Calculated properties

With HSE06, we obtain for the Co-Ni-Ga compound CoNi₂Ga (P4/mmm) (remark: doubtful) a formation energy from the elements of -0.31 eV atom⁻¹.
With HSE06, we obtain for Ni2AuGa (P4/mmm) (-1.2% biaxial strain in the (001) plane) (remark: without LO-TO splitting) a top zone-centre optical mode of 242 cm-1.
With r²SCAN+D3(BJ), we obtain for the bismuth yttrium oxide BiYO₃ (R-3) a mean atomic volume of 15.2 Å3/atom.
Calculations on the Sc-Rh-In compound Sc₂Rh₃In₂ (R-3m) with PBEsol yield a formation energy from the elements of -0.74 eV atom⁻¹.
With PBEsol, we obtain for CuPt-ordered Ga₂PAs a mean atomic volume of 21.4 Å3/atom.
Calculations on the copper aluminum gallium sulfide Cu₄AlGaS₆ (Cm) (+2.4% biaxial strain in the (001) plane, other dimensions held) with r²SCAN (remark: without LO-TO splitting) yield a top zone-centre optical mode of 415 cm-1.
With HISS, we obtain for the hafnium tin sulfide HfSnS₂ (R-3m) (remark: without LO-TO splitting) a top zone-centre optical mode of 359 cm-1.
Calculations on MgMnPt₄Au₂N₂ (I4/mmm) with PBEsol (remark: not the ground state) yield a calculated band gap Eg of 0.00 eV.
With HSE06, we obtain for CsLiTe (P4/nmm) a calculated min. direct gap of 3.211 eV.
With r²SCAN+rVV10, we obtain for platinum manganese (MnPt) (Pmma) a net spin moment of 0.00 Bohr magnetons per atom.
Calculations on AgCu2Pt (I-4m2) with HSE06 yield a calculated band gap Eg of 0.00 eV.
With MS2, we obtain for the sodium silver indium selenide Na₂AgInSe₂ (P-6m2) a calculated band gap Eg of 0.00 eV.
Calculations on the indium gallium phosphide InGaP₂ (Cmmm) (at 1.5 GPa) with B1WC yield a calculated min. direct gap of 1.899 eV. As measured, Ga0.5In0.5P (alloy, F-43m) at ambient pressure has a band gap of 1.9 eV (298 K, direct, random alloy (disordered Ga/In)).
With r²SCAN, we obtain for the Nb-Cr-Co compound NbCrCo (Imma) (at 12 GPa) a density of states N(E) averaged over approximately EF ± 0.2 eV of 1.191 states/eV per atom.
With r²SCAN+rVV10, we obtain for WSTe (R3m) (at 3 GPa) a mean atomic volume of 20.4 Å3/atom.
With r²SCAN, we obtain for the Sc-Cu compound ScCu₅ (F-43m) a mass density of 7.612 g/cc, a mean nearest-neighbor separation of 2.539 Å, a unit-cell edge length a of 6.815 Å and a mean bond length between the Sc site and its 16 nearest neighbours of 2.858 Å.
Calculations on the potassium cesium oxide KCsO (P4/nmm) with LDA (remark: doubtful) yield a harmonic mean of the directional hole effective masses of 5.857 m_0.
Calculations on BaPdCdGa (R3m) (-2% uniaxial strain along [0001]) with HSE06 yield a mean atomic volume of 26.6 Å3/atom.
Calculations on NaHgBiBr₃Cl₃ (P1) with MACE-MPA-0 (machine-learned potential) yield a compression modulus of 7 GPa.
With r²SCAN+D3(BJ), we obtain for Mo3S3SeTe2 (Cm) a unit-cell edge length a of 5.724 Å, a lattice parameter b of 9.896 Å, a unit-cell parameter c of 6.864 Å, a mass density of 6.331 g/cc, a mean nearest-neighbor separation of 2.484 Å and a lattice angle β of the conventional cell of 104.3 °.
With LDA, we obtain for Ge₃Sn₃Se₂Te₄ (C2/m) a mean atomic volume of 26.4 Å3/atom.
Calculations on chalcopyrite ZnSiSb₂ (+1% biaxial strain in the (100) plane, other dimensions held) with PBEsol yield a wavenumber of the lowest-lying optical phonon at the Brillouin zone centre (negative if imaginary) of 54.72 cm-1.
Calculations on the Nb-Mo compound NbMo₇ (I4/mmm) with PET-OMat-S (machine-learned potential) yield a wavenumber of the lowest-lying optical phonon at the Brillouin zone centre (negative if imaginary) of 140.3 cm-1.
Calculations on the La-Ni-Al compound LaNi₄Al (Cmmm) with r²SCAN yield a room-temperature resistivity of 19.3 μΩ cm.
Calculations on the zirconium niobium molybdenum nitride ZrNbMoN₃ (P6₃22) with PBEsol yield a formation energy from the elements of -1.11 eV atom⁻¹.
With HSE06, we obtain for NbTa7 (P4/mmm) a wavenumber of the lowest-lying optical phonon at the Brillouin zone centre (negative if imaginary) of 88.65 cm-1.
With PBEsol, we obtain for the yttrium lanthanum aluminum silicide YLaAl₂Si₂ (P-3m1) a room-temperature resistivity of 25.1 μΩ cm.
With optB88-vdW, we obtain for rhombohedral barium bismuthate (R-3) (remark: doubtful: the gap is so narrow that the bands may be crossed or inverted) a calculated band gap Eg of 0.13 eV.
Calculations on the Ag-Cu compound AgCu₅ (P4/mmm) (+1.5% uniaxial strain along [110]) with PET-OMAD-S (machine-learned potential) yield a wavenumber of the lowest-lying optical phonon at the Brillouin zone centre (negative if imaginary) of 79.61 cm-1.
With HSE06, we obtain for the W-Ta-Rh compound W₃TaRh₂ (Fmm2) a density of states N(E) averaged over approximately EF ± 0.2 eV of 0.655 states/eV per atom.
Calculations on V3CrW2 (Amm2) with PBEsol yield a longitudinal sound velocity vl (polycrystalline) of 5.381 km/s, a S-wave velocity of the polycrystalline material of 2.398 km/s and a θD from the mean sound velocity of 338.5 K.
Calculations on HfGeO4 (Cmmm) (at 10 GPa) with DD-r²SCANH yield a calculated band gap Eg of 4.45 eV.